the reaction CoCp2(g) + CH3CH2OH(g) → Co(s) + 2 CpH(g) + CH3CHO(g) by ωB97M(2) with measured sublimation enthalpies (remark: the same calculation in ωB97M-V missed its lab check) => ΔHr at 298 K 1.69 eV
reaction 5 Mo(C6H6)2(g) + 3 SiH3CH3(g) → Mo5Si3(s) + 21/2 C6H6(g) + 15/2 H2(g) by CCSD(T) with measured sublimation enthalpies and rev-vdW-DF2's formation energy of the solid => ΔHr at 298 K -9.88 eV
reaction Sc(Me-amd)Cp2(g) + 3/2 SiH3N(CH3)2(g) → ScSi(s) + 27/4 C2H4(g) + 7/2 HCN(g) + 1/2 SiH4(g), Me-amd: N,N'-dimethylacetamidinate by ωB97M(2) with measured sublimation enthalpies and rev-vdW-DF2's formation energy of the solid (remark: the same calculation in ωB97M-V missed its lab check) => ΔHr at 298 K 9.04 eV
reaction Zn(C2H5)2(g) + 1/4 [CuCl]4(g) → Cu(s) + Zn(C2H5)Cl(g) + 1/2 C2H4(g) + 1/2 C2H6(g) by ωB97M-V with measured sublimation enthalpies (remark: this method missed its lab check) => ΔHr at 298 K -0.98 eV
reaction Ni(CH2CHCH2)Cp(g) + 2 chd(g) → Ni(s) + 10/3 C6H6(g) + 3 H2(g), chd: 1,3-cyclohexadiene by CCSD(T) with measured sublimation enthalpies => ΔHr at 298 K -1.33 eV
the reaction TaH3Cp2(g) + 2 SiCl4(g) + 25/6 H2(g) → TaSi2(s) + 10/3 CH3CCH(g) + 8 HCl(g) by CCSD(T) with measured sublimation enthalpies and rev-vdW-DF2's formation energy of the solid => ΔHr at 298 K 9.17 eV
reaction Ti(CH3CH(CH3)O)4(g) → Ti(s) + 3 CH3C(CH3)O(g) + CH3CH2CH3(g) + H2O(g) by ωB97M(2) with measured sublimation enthalpies (remark: the same calculation in ωB97M-V missed its lab check) => ΔHr at 298 K 5.06 eV
the reaction Ir(hfac)(CO)2(g) + 5 NH3(g) → Ir(s) + 2 CO2(g) + 5 HCN(g) + 5/2 H2(g) + 6 HF(g), hfac: hexafluoroacetylacetonate by CCSD(T) with measured sublimation enthalpies => ΔHr at 298 K 3.71 eV
the reaction ScCp3(g) + 3/2 [AlCl3]2(g) + 6 H2(g) → Al3Sc(s) + 3 CpH(g) + 9 HCl(g) by CCSD(T) with measured sublimation enthalpies and rev-vdW-DF2's formation energy of the solid => ΔHr at 298 K 13.13 eV
the reaction Ni(CO)4(g) + 2 Al(CH3)2Cl(g) → NiAl(s) + Al(CH3)Cl2(g) + 4 CO(g) + 3 CH3(g) by ωB97M-V with measured sublimation enthalpies and rev-vdW-DF2's formation energy of the solid (remark: this method missed its lab check) => ΔHr at 298 K 4.93 eV
overall reaction Mo(C6H6)2(g) + 15 O2(g) → Mo(s) + 12 CO2(g) + 6 H2O(g) by CCSD(T) with measured sublimation enthalpies => ΔHr at 298 K -67.06 eV
reaction 5 Ti(N(CH3)2)4(g) + 4 SiCl4(g) -> Ti5Si4(s) + 20 CH3NCH2(g) + 2 H2(g) + 16 HCl(g), per formula unit of Ti5Si4 by CCSD(T) with measured sublimation enthalpies and rev-vdW-DF2's formation energy of the solid => ΔHr at 298 K 34.06 eV
the reaction 4 TiF4(g) + 6 SiH2Cl2(g) → TiSi2(s) + 3 TiCl4(g) + 4 SiF4(g) + 6 H2(g) by CCSD(T) with measured sublimation enthalpies and rev-vdW-DF2's formation energy of the solid => ΔHr at 298 K -7.16 eV
overall W(s) deposition reaction from WCl6(g) and 2 NH3(g), releasing N2(g) and 6 HCl(g) by CCSD(T) with measured sublimation enthalpies => ΔHr at 298 K 0.81 eV
the reaction WF6(g) + 5 SiH3N(CH3)2(g) → WSi2(s) + 5 HN(CH3)2(g) + 3 SiF2(g) + 5 H2(g) by CCSD(T) with measured sublimation enthalpies and rev-vdW-DF2's formation energy of the solid => ΔHr at 298 K -1.27 eV
the reaction Pt(CH3)2(CO)2(g) + 1/3 H2(g) → Pt(s) + 1/3 C2H4(g) + 2 CO(g) + 4/3 CH4(g) by CCSD(T) with measured sublimation enthalpies => ΔHr at 298 K -0.73 eV